Formula & Symmetry & Case & Theory & Remark & Result \\
\hline
Mo(CO)6 adsorbed on α-quartz SiO2(0001) with 9.7 × 10¹⁴ geminal silanols per cm² & - & adsorbed as the whole molecule, 0.70 per square nanometre & RPBE-D3//r2SCAN+rVV10 & the same calculation in r2SCAN+rVV10 missed its lab check & adsorption energy (negative if bound) -0.48 eV \\
a free-standing (011) film of 6 cation layers cut from polar orthorhombic (Pca21) ZrO2 & - & polar axis c, 1×2 cell, with 1 × (O²⁻ added on the positive face and O²⁻ taken off on the negative face) per 76 Å² cell & one-shot HSE06 on r2SCAN+rVV10 orbitals and geometries & not checked against measurements; rough, as the bare film leaves this phase & energy change from the bare film (per pair of charges put on the faces, negative if favorable) 3.026 eV \\
clean Cu(111) surface versus an a-Al2O3 surface with 7.2 OH groups per nm² & - & initial uptake of bis(cyclopentadienyl)dimethylhafnium with no inhibitor, precursor pressure of 10 Pa & transition-state theory on optB88-vdW//r2SCAN+rVV10 (no better than guessing on published processes) & r2SCAN+rVV10 missed its lab check on sticking probabilities; first steps on ideal surfaces, not a film's selectivity; one patch of a glass that a learned potential made; the limits are for a further step that takes 1 s or no time; the slab has a lower form; this approach missed its lab check on selectivity; uptake on Cu(111) may be too high & lower limit of log10 of the uptake rate on Cu(111) over that on Al2O3 (150 °C) -11.8; lower limit of log10 of the uptake rate on Cu(111) over that on Al2O3 (250 °C) -10.9; lower limit of log10 of the uptake rate on Cu(111) over that on Al2O3 (350 °C) -9.8; upper limit of log10 of the uptake rate on Cu(111) over that on Al2O3 (150 °C) -6.1; upper limit of log10 of the uptake rate on Cu(111) over that on Al2O3 (250 °C) -6.0; upper limit of log10 of the uptake rate on Cu(111) over that on Al2O3 (350 °C) -5.7 \\
isolated Te⁰–Xe⁰ atom pair & - & most stable electronic state found, plus sign indicates excess positive charge on the Xe side & scalar-relativistic r2SCAN & - & dipole moment (2.4 Å apart) 3.55 D; dipole moment (2.6 Å apart) 3.47 D; dipole moment (2.8 Å apart) 3.28 D; dipole moment (3 Å apart) 1.59 D; dipole moment (3.25 Å apart) 1.17 D; dipole moment (3.5 Å apart) 0.80 D \\
RuO4 adsorbed on Ru(0001) & - & - & RPBE//rev-vdW-DF2 & the same calculation in rev-vdW-DF2 missed its lab check on binding energies; some starts fell apart, so it may be short-lived & harmonic free energy of adsorption at 10 Pa (200 °C) -1.65 eV; harmonic free energy of adsorption at 10 Pa (300 °C) -1.40 eV; harmonic free energy of adsorption at 10 Pa (400 °C) -1.16 eV \\
InGaZnO4 (amorphous) & - & O atom (bonded to 1 In, 1 Ga and 1 Zn; 3.31 Å from the defect) at interstitial H (charge -1; as a hydroxyl; nearest metals Zn at 2.4 Å, In at 2.6 Å, In at 2.6 Å, Zn at 2.8 Å and In at 3.2 Å) & DFT (r2SCAN) & such values missed their lab check; a learned potential made the glass; it may ionize in a larger cell; metals trap two of the electrons, and in HSE06 such forms are almost never as stable as charge +1; includes a lasting rearrangement of the glass & quadrupole coupling C_Q of ¹⁷O -3.94 MHz; field-gradient asymmetry η 0.88 \\
the reaction Al(CH3)2* + MoCl5* → Al(CH3)2Cl* + MoCl4* on Mo(110) & - & - & optB88-vdW//rev-vdW-DF2 & this method puts whole depositions too far uphill & reaction energy (each species adsorbed separately) -1.01 eV \\
unsupported (010) nanosheet of 9 cation layers taken from the θ polymorph of Al2O3 (C2/m) & - & clean slab, indexed to a 11.8 × 2.9 × 5.6 Å bulk cell & r2SCAN+rVV10 & this method missed its lab check & change from the bulk in the spacing between cation layers 1 and 2 (counted from the surface, mean of both faces) 0.2 %; change from the bulk in the spacing between cation layers 2 and 3 (counted from the surface, mean of both faces) 0.0 %; change from the bulk in the spacing between cation layers 3 and 4 (counted from the surface, mean of both faces) 0.5 %; change from the bulk in the spacing between cation layers 4 and 5 (counted from the surface, mean of both faces) 0.0 % \\
beta-Si3N4 & P63/m & In on Si's site, charge -3, In relaxed off the site, like an interstitial beside a vacancy, no free-carrier scattering, 1e20 defects/cm³ & r2SCAN + T-matrix and Boltzmann transport & this method missed its lab check on dopants that give free carriers; the defect's scattering is probably a little low; this method makes the pure crystal's conductivity far too high & mean phonon-defect scattering rate from the force-constant change alone (2 THz) 0.91 ns⁻¹; mean phonon-defect scattering rate from the force-constant change alone (3 THz) 15 ns⁻¹; mean phonon-defect scattering rate from the force-constant change alone (4 THz) 24 ns⁻¹; mean phonon-defect scattering rate from the force-constant change alone (6 THz) 160 ns⁻¹; mean phonon-defect scattering rate from the force-constant change alone (8 THz) 200 ns⁻¹; mean phonon-defect scattering rate from the force-constant change alone (12 THz) 210 ns⁻¹ \\
hydroxylated m-HfO2(-111) with terminal and bridging OH coverages of 2.3 and 2.3 nm⁻² & - & C atom (bonded to 3 H and Hf) of intact adsorbed Hf(MeCp)2Me(OMe), surface concentration Γ = 0.76 nm⁻² & r2SCAN+rVV10 & - & bond length C-H 1.09 Å; bond length C-Hf 2.27 Å; height above the adsorbate-free surface's top heavy atom 1.8 Å \\
NH2- and H-covered AlN(10-10), each outermost Al bearing one NH2 and each outermost N one H & - & reaction N-AlMe(OiPr)* + H → N-AlMe(OCMe2)* + H2 (hydrogen abstraction by a radical; following N-H* + AlMe2(OiPr) → N-AlMe(OiPr)* + CH4; the grafted Al is bonded to one N and one NH2 of the surface), cell cross-section 0.93 nm² parallel to the surface & RPBE//r2SCAN+rVV10 & not checked against measurements & reaction energy (from the separated reactants to the separated products) -0.68 eV; reaction energy (from the separated reactants to the adsorbed products, before desorption) -0.65 eV; desorption energy of the gaseous product -0.03 eV \\
Al impurity replacing Hf at the 180° DW on (010) in the polar o-phase (Pca2_1) of Hf0.5Zr0.5O2 & - & with the tetragonal pattern kept and the polar layers in register, cations ordered in planes that alternate along c, at -2% biaxial strain across the polar axis, charge -1, defect at (0, 0, 0) of the non-polar parent's cell, one defect per 53 Å² of wall & r2SCAN on r2SCAN+rVV10 geometries & not checked against measurements; the periodic cell distorts the wall's potential step; a lower state, in which the wall leaves or distant rows reverse, isn't counted; uncorrected for its images' field, which can attract the wall & binding energy to the wall (positive if they attract) 0.381 eV \\
gas-phase dissociative electron attachment e⁻ + AlH2(iPr) → AlH2 + iPr⁻ & - & - & PBE0-D3(BJ)//ωB97X-D3(BJ) & not checked against measurements & thermochemical threshold energy at 0 K 3.23 eV \\
electron-induced dipolar dissociation of gaseous BH(NH2)2 into BH(NH2)⁺ and NH2⁻ & - & - & ωB97M-V//ωB97X-D3(BJ) & not checked against measurements & thermochemical threshold energy at 0 K 11.69 eV \\
otherwise hydrogen-covered germanium (110) face & - & band of the bend of GeH bonded to three Ge (6 modes per cell) at the reacting site after the step H2S(g) → SH* + H* (at two bonded surface atoms (bare Ge and bare Ge)), cell covering 1.4 square nanometres & r2SCAN+rVV10 & the product may have lower forms & harmonic wavenumber (intensity-weighted mean) 565 cm-1; harmonic wavenumber with D in place of H 403 cm-1 \\
gas-phase reaction Ta(NEt)(NH2)3 → Ta(NEt)(NH2)2 + NH2 & - & - & a collision-limit estimate on ωB97M-V//PBE0-D3(BJ) & not checked against measurements & log10 of an upper bound on the high-pressure rate constant in s⁻¹ (200 °C) -28.8; log10 of an upper bound on the high-pressure rate constant in s⁻¹ (300 °C) -20.7; log10 of an upper bound on the high-pressure rate constant in s⁻¹ (400 °C) -15.0 \\
Hf0.5Zr0.5O2 in the antipolar Pbca structure with a cation-site Ce doping level of 12.5% & - & relaxed lattice parameters and positions (zero stress), one Hf14Zr14Ce4O64 SQS, no configurational averaging & DFT (PBEsol) & - & shortest edge of the pseudocubic cell 5.067 Å; middle edge of the pseudocubic cell 5.113 Å; longest edge of the pseudocubic cell 5.266 Å \\
Fd-3m silicon host with arsenic impurities at 3.12% occupancy of the Si site (1.5×10²¹ cm⁻³) & - & neutral dopants in a periodic supercell, undoped r2SCAN lattice parameters, without SOC & TASK on r2SCAN geometries & not checked against measurements & Fermi level above the conduction band edge (undoped host with as many electrons in rigid bands) 0.361 eV; density of states at the Fermi level (undoped host with as many electrons in rigid bands) 7.6e+21 per eV per cm³ \\
SiMe3(OMe) adsorbed on Ir(111), with a quarter layer of O in fcc hollows (2×2) & - & adsorbed as the whole molecule, 0.98 per square nanometre & r2SCAN+rVV10 & a bond of the surface opens & deformation energy of the surface 0.19 eV; deformation energy of the adsorbate 0.12 eV; interaction energy of the deformed adsorbate and surface -1.22 eV; nonlocal dispersion term of the adsorption energy -0.68 eV \\
amorphous Ga-Zn oxide (Ga:Zn = 1:5) & - & O atom (bonded to 1 Ga and 3 Zn; 3.22 Å from the defect) at interstitial H (charge +1; as a hydroxyl; nearest metals Zn at 2.4 Å, Zn at 2.5 Å, Zn at 2.5 Å, Zn at 2.6 Å and Zn at 2.6 Å) & DFT (r2SCAN) & such values missed their lab check; a learned potential made the glass; the sign means little, as η is near 1 & quadrupole coupling C_Q of ¹⁷O -2.02 MHz; field-gradient asymmetry η 0.96 \\
reversible dissociation of C4H4O4(aq) to C4H3O4⁻(aq) and H⁺(aq) & - & ligand, in any protonation state: maleate & PBE0-D3(BJ)/SMD//B3LYP-D4 with 12 explicit outer waters & the method's mean absolute error on like measurements is 1.6 log units & pKa at 25 °C 1.1 \\
the 180° domain wall on (010) in polar orthorhombic (Pca21) Hf0.5Zr0.5O2 & - & with the tetragonal pattern reversed and the polar layers in register, which is locally Pbca, cations ordered in planes that alternate along a & LDA on r2SCAN+rVV10 geometries & not checked against measurements & wall energy -33.1 mJ/m²; barrier for the whole wall to move one step (with oxygen crossing the cation plane) 220.3 mJ/m² \\
reaction Rh(EtCp)* + O* → Rh(cyclo[C(CHCH3)CHCHCHCH])* + OH* on Rh(111) & - & - & RPBE//rev-vdW-DF2 & the barrier may be too low, as DFT didn't follow the whole path & activation barrier from the separately adsorbed reactants 1.09 eV \\
gas-phase dissociative ionization e⁻ + Al(EtCp) → Al + EtCp⁺ + 2 e⁻ & - & - & r2SCAN-D4//ωB97X-D3(BJ) & not checked against measurements; a ground state's spin is unsure & thermochemical threshold energy at 0 K 11.56 eV \\
an O vacancy in amorphous In-Ga-Zn oxide (In:Ga:Zn = 5:1:6) & - & - & DFT (r2SCAN) & a learned potential made the glass; not checked against measurements; the RPA puts such levels lower in energy; some of its traps are shallow in r2SCAN, and may ionise in a larger cell & standard deviation over samples of the transition level (+2/0, between each charge's most stable site) 0.10 eV \\
gas-phase dissociation Ga(C5Me5)Me⁻ (rearranged) → GaMe + C5Me5⁻ & - & - & ωB97M-V//ωB97X-D3(BJ) & not checked against measurements & dissociation energy at 0 K 1.23 eV \\
BP & F-43m & Lomer edge dislocation, Burgers vector 1/2⟨110⟩, line along ⟨110⟩, glide plane (001), core structure: 5/7 ring, dipole array with cores 15 Å apart & DFT (r2SCAN) & not checked against measurements; the crystal between the cell's cores is strongly sheared & smallest bond angle (at the B core) 94 degrees; largest bond angle (at the B core) 131 degrees; lowest change in an atom's Voronoi volume from the bulk (at the B core) -13.6 %; highest change in an atom's Voronoi volume from the bulk (at the B core) 25.3 % \\
gas-phase reaction PH2(nPr) → PH + C3H8 & - & - & r2SCAN-D4//PBE0-D3(BJ) & not checked against measurements & reaction enthalpy at 298 K 186.1 kJ/mol \\
Co(CH2CHCH2)(CO)3/CoSi2(110) with mixed Co/Si termination & - & - & optB88-vdW//rev-vdW-DF2 & the same calculation in rev-vdW-DF2 missed its lab check & adsorption energy (negative if bound) -0.67 eV; formation energy (against Co(s), CH4(g), H2O(g) and H2(g)) 8.06 eV \\
wurtzite AlN with B on 4.17% of the cation sites & - & stress-free, one quasi-random Al46B2N48 cell, lowest unconstrained path found for polarization reversal in 48 formula units & DFT (PBEsol) & not checked against measurements & switching barrier 84.5 meV per formula unit \\
amorphous oxide with a metal composition of In:Ga:Zn = 1:1:4 & - & In atom (with a share of the trapped electrons; neighbours O at 2.17, 2.20, 2.23, 2.27 and 2.57 Å; nearest metal Ga at 2.82 Å; 1.77 Å from the defect) at an O vacancy (charge 0; the missing O was bonded to 1 In, 1 Ga and 1 Zn; nearest metals Ga at 1.4 Å, In at 1.8 Å, Zn at 2.5 Å, In at 3.5 Å and In at 3.5 Å) & LAK ΔSCF on r2SCAN geometries & not checked against measurements; a learned potential made the glass & core-level In 3d binding-energy shift (relative to its element's mean in the defect-free film) -0.25 eV \\
gas-phase ion-pair formation e⁻ + Si(nPr)F3 → SiF3⁻ + nPr⁺ (rearranged) + e⁻ & - & - & B2GP-PLYP-D3(BJ)//ωB97X-D3(BJ) & not checked against measurements & thermochemical threshold energy at 0 K 9.00 eV \\